Calculated properties

δ-AuSn (10$\bar{1}$0) surface, 7.5 Å thick layer / PBEsol / surface energy γ 0.72 J m-2
HfSnO4 (Cmmm), (010) surface, 3.4 Å film / PBE (remark: doubtful: it includes the strain energy of another functional's geometry) / surface energy γ 1.98 J m-2
BiInAsSb (11$\bar{2}$0) surface (R3m), 4.1 Å thick layer / r2SCAN / theoretical bandgap 0.23 eV
Pb$_{3}$SeTe$_{2}$ (10$\bar{1}$0) surface (P$\bar{3}$m1), 15.8 Å thick layer / PET-OMat-S (machine-learned potential) / surface energy γ 0.28 J m-2